{"compound": "NbMoRhAl", "space_group": "P4mm", "method": "PBEsol", "remark": "without LO-TO splitting", "highest phonon wavenumber at q = 0 (without LO–TO splitting) [cm⁻¹]": 332}